Calculated properties

Ir(111), with a quarter layer of O in fcc hollows (2×2), C atom (bonded to H, C and 2 Co, and to Ir of the surface) of intact adsorbed dicobalt hexacarbonyl tert-butylacetylene, coverage 0.98 per nm² by PBEsol ΔSCF on r2SCAN+rVV10 geometries (remark: not checked against measurements; at best metastable, as a reacted form is lower) -> core-level C 1s binding-energy shift (relative to C bonded to H, C and 2 Co in gaseous CCTBA, after adding the adsorbate-free surface's work function) -0.11 eV
(111)-oriented CoSi<sub>2</sub> with a bare surface ending in the atomic planes Si, Co, Si, C atom (bonded to 3 H and C; one of 4 alike) of intact adsorbed Si(OEt)4, 0.91 nm⁻² coverage by RPBE ΔSCF on r2SCAN+rVV10 geometries (remark: not checked against measurements; the hole is probably overscreened in this small cell) -> core-level C 1s binding-energy shift (relative to C bonded to 3 H and C in gaseous Si(OEt)4, after adding the adsorbate-free surface's work function) -0.16 eV
amorphous Al<sub>2</sub>O<sub>3</sub> bearing 7.2 OH groups per square nanometer, C atom (bonded to 3 H and Al; one of 2 alike) of intact adsorbed AlMe2Cl, 0.90 nm⁻² coverage by r2SCAN ΔSCF on r2SCAN+rVV10 geometries (remark: not checked against measurements; one small patch, and a learned potential made the glass; the surface is metastable, as it has a lower form; a bond of the surface opens) -> C 1s CLS (reference: C bonded to 3 H and Al in AlMe2Cl gas) -1.45 eV, initial-state part of the C 1s shift (relative to C bonded to 3 H and Al in gaseous AlMe2Cl) -0.82 eV, final-state (screening) part of the C 1s shift (relative to C bonded to 3 H and Al in gaseous AlMe2Cl) -0.63 eV
(101)-oriented α-cristobalite SiO<sub>2</sub> with a single-silanol surface concentration of 4.9 × 10¹⁴ cm⁻², C atom (bonded to 2 H, C and In; one of 3 alike) of intact adsorbed InEt3, 0.61 nm⁻² coverage by r2SCAN ΔSCF on r2SCAN+rVV10 geometries (remark: not checked against measurements) -> core-level C 1s binding-energy shift (relative to C bonded to 2 H, C and In in gaseous InEt3) -0.55 eV, initial-state part of the C 1s shift (relative to C bonded to 2 H, C and In in gaseous InEt3) -0.04 eV, final-state (screening) part of the C 1s shift (relative to C bonded to 2 H, C and In in gaseous InEt3) -0.51 eV
bare Ru(0001), C atom (bonded to 3 H and N; one of 8 alike) of intact adsorbed Zr(NMe2)4, coverage 0.99 per nm² by RPBE ΔSCF on r2SCAN+rVV10 geometries (remark: not checked against measurements) -> C 1s core-level shift with respect to C bound to 3 H and N in gaseous TDMAZ after adding the adsorbate-free surface's work function -0.60 eV
Cl-terminated Si(100)-(2×1) (one Cl per dimer atom), C atom (in C2H4; bonded to 2 H and C, and to Si of the surface; one of 2 alike) of reacted C2H4 (inserted into a surface Si-Si bond), 0.85 nm⁻² coverage by HSE06 ΔSCF on r2SCAN+rVV10 geometries (remark: not checked against measurements; other products may be lower) -> BE(C 1s) − BE(C 1s, C bonded to 2 H and C in C<sub>2</sub>H<sub>4</sub> gas) -1.28 eV
(0001)-oriented β-Si<sub>3</sub>N<sub>4</sub> with surface concentrations of 6.0 × 10¹⁴ NH<sub>2</sub>/cm² and 6.0 × 10¹⁴ NH/cm², C atom (in C5H13O2Si; bonded to 2 H and 2 C) of the adsorbed product of the step N-H* + Si(nPr)(OMe)3 → N-Si(nPr)(OMe)2* + MeOH, 0.67 nm⁻² coverage by HSE06 ΔSCF on r2SCAN+rVV10 geometries (remark: not checked against measurements; the product may have lower forms) -> core-level C 1s binding-energy shift (relative to C bonded to 2 H and 2 C in gaseous Si(nPr)(OMe)3) -1.33 eV
amorphous InGaZnO<sub>4</sub> bearing 6.9 OH groups per square nanometer, C atom (bonded to 3 H and N; C-N 1.46 Å) of intact adsorbed ZrCp(NMe2)3, 0.86 nm⁻² coverage by HSE06 ΔSCF on r2SCAN+rVV10 geometries (remark: not checked against measurements; one small patch, and a learned potential made the glass; the surface is metastable, as it has a lower form; at best metastable, as a reacted form is lower) -> XPS chemical shift of C 1s relative to carbon bonded to 3 H and N in gaseous cyclopentadienyl tris(dimethylamino)zirconium -1.04 eV
monoclinic HfO2 (P21/c), C on O's site next to Si on Hf's site, charge +2, on the O site with 3 Hf at 2.04 to 2.14 Å, atom: C with 2 O at 1.44 to 1.48 Å, 1 Si at 1.84 Å and 1 Hf at 2.41 Å, part of the defect by PBEsol ΔSCF on r2SCAN geometries (remark: such values missed their lab check) -> C 1s core-level binding energy shift relative to interstitial C in charge state +4 -5.91 eV
hydroxyl-covered monoclinic ZrO<sub>2</sub>(-111) with a bridging OH density of 4.5 × 10¹⁴ cm⁻², C atom (in CH3S; bonded to 3 H and S) of reacted MeSH (split into CH3S (on Zr) and H (on O)), 0.75 nm⁻² coverage by r2SCAN ΔSCF on r2SCAN+rVV10 geometries (remark: not checked against measurements; other products may be lower) -> core-level C 1s binding-energy shift (relative to C bonded to 3 H and S in gaseous MeSH) -2.14 eV, initial-state part of the C 1s shift (relative to C bonded to 3 H and S in gaseous MeSH) -0.61 eV, final-state (screening) part of the C 1s shift (relative to C bonded to 3 H and S in gaseous MeSH) -1.53 eV
hydroxyl-covered β-Ga<sub>2</sub>O<sub>3</sub>(010) slab with 5.8 terminal and 5.8 bridging OH per nm² of surface, C atom (in C9H24HfN3; bonded to 3 H and N; one of 3 alike) of the adsorbed product of the step O-H* + Hf(NEtMe)4 → O-Hf(NEtMe)3* + HNEtMe, 0.73 nm⁻² coverage by PBEsol ΔSCF on r2SCAN+rVV10 geometries (remark: not checked against measurements; the product may have lower forms) -> C 1s CLS (reference: C bound to 3 H and 1 N in gas-phase TEMAHf) -0.96 eV
4H-silicon carbide (P6<sub>3</sub>mc), Cl<sub>C</sub>–Vac<sub>Si</sub> center, 4H polytype, charge -1, on the Si site with 4 C at 1.88 to 1.89 Å and the C site with 4 Si at 1.88 to 1.90 Å, atom: C with 3 Si at 1.78 to 1.79 Å, 2.1 Å from the defect by HSE06 ΔSCF on r2SCAN geometries (remark: such values missed their lab check) -> C 1s XPS chemical shift vs. the equivalent site in the defect-free crystal -2.31 eV, C 1s core-level shift with respect to the site-averaged pristine bulk value -2.34 eV
clean (110) surface of NiAl, C atom (bonded to 3 H and N; one of 8 alike) of intact adsorbed Zr(NMe2)4, 1.08 nm⁻² coverage by r2SCAN ΔSCF on r2SCAN+rVV10 geometries (remark: not checked against measurements) -> C 1s core-level shift with respect to C bound to 3 H and N in gaseous TDMAZ after adding the adsorbate-free surface's work function -0.80 eV, initial-state part of the C 1s shift (relative to C bonded to 3 H and N in gaseous Zr(NMe2)4, after adding the adsorbate-free surface's work function) 1.12 eV, final-state (screening) part of the C 1s shift (relative to C bonded to 3 H and N in gaseous Zr(NMe2)4, after adding the adsorbate-free surface's work function) -1.92 eV
uncovered (110) face of molybdenum, C atom (in C6H14N; bonded to H, N and 2 C; one of 2 alike) of the adsorbed product of the step SiH3(NiPr2) → SiH3* + NiPr2*, 0.89 nm⁻² coverage by PBEsol ΔSCF on r2SCAN+rVV10 geometries (remark: not checked against measurements; the product may have lower forms) -> core-level C 1s binding-energy shift (relative to C bonded to H, N and 2 C in gaseous SiH3(NiPr2), after adding the adsorbate-free surface's work function) -1.10 eV
clean (110) surface of RuAl, C atom (bonded to N and 2 C; C-N 1.37 Å, C-C 1.41 to 1.45 Å) of intact adsorbed benzotriazole, 1.00 nm⁻² coverage by RPBE ΔSCF on r2SCAN+rVV10 geometries (remark: not checked against measurements) -> core-level C 1s binding-energy shift (relative to C bonded to N and 2 C in gaseous benzotriazole, 1.38, 1.40 and 1.41 Å from its heavy neighbours, after adding the adsorbate-free surface's work function) -1.53 eV
uncovered (111) face of rhodium, C atom (bonded to H and C, and to 2 Rh of the surface; one of 2 alike) of intact adsorbed C2H2, 1.01 nm⁻² coverage by RPBE ΔSCF on r2SCAN+rVV10 geometries (remark: not checked against measurements) -> C 1s binding energy plus the adsorbate-free surface's work function, minus the 1s binding energy of C bonded to H and C in gas-phase C<sub>2</sub>H<sub>2</sub> -2.80 eV